Calculated properties

| Crystal | Symmetry | System | Method | Remark | Result | lab value |
|---|---|---|---|---|---|---|
| Au$_{4}$Cr | I4/m | AFM, alternating (101) planes | GGA-PBE | - | net magnetization 0.00 μB/atom | - |
| Sb4S3SeTe2 | - | sheet, +4% uniaxial strain along a shortest lattice vector | PW91 | doubtful | E$_{vac}$ − E$_{CBM}$ 4.82 eV | - |
| indium monosulfide (InS) | - | 2D slab, +1.6% in-plane biaxial strain | PBE+D3 | - | ionization potential 6.18 eV | - |
| Cd$_{2}$Rh | P4/mmm | biaxially strained by +0.8% in the (001) plane | MACE-MPA-0 (machine-learned potential) | - | frequency of the lowest Γ-point optical mode (negative values denote imaginary frequencies) 80.92 cm-1 | - |
| TaAl12 | Im-3 | - | SevenNet-0 (machine-learned potential) | - | longitudinal sound velocity v$_{l}$ (polycrystalline) 5.574 km s⁻¹; polycrystalline transverse sound velocity 2.540 km s⁻¹; Debye characteristic temperature from elastic data 332.3 K | - |
| Co$_{7}$Pd$_{6}$Pt | P4/mmm | pressure: 16 GPa | GGA-PBEsol | - | net magnetization 1.06 μB/atom | - |
| MgS$_{3}$Zn$_{2}$ | P3m1 | - | WC | doubtful: it includes the strain energy of another functional's geometry | formation energy per atom -1.02 eV per atom | - |
| Br$_{6}$K$_{3}$Mo | Fm$\bar{3}$m | - | GGA-PBE | - | highest spin moment of any atom 2.550 μ_B | - |
| BaNb$_{2}$O$_{6}$Pb | P4/mmm | - | GGA-PBE | doubtful: it includes the strain energy of another functional's geometry | formation energy per atom -2.40 eV per atom | - |
| gallium niobate (GaNbO$_{4}$) | P2$_{1}$/c | using the AlNbO$_{4}$ cell parameters | HSE06@PBE | - | calculated band gap 3.79 eV | - |
| tantalum hemicarbide (Ta$_{2}$C) | Pbcn | - | PET-OMat-S (machine-learned potential) | - | formation energy per atom -0.60 eV per atom | Ta2C (P-3m1): formation enthalpy -51 kcal/mol (298 K) |
| Ge$_{8}$SSe$_{7}$ | Cm | biaxially strained by +1.6% in the (001) plane | optB88-vdW | doubtful | directional harmonic mean hole mass ⟨1/m$_{h}$*⟩⁻¹ 0.428 m₀ | - |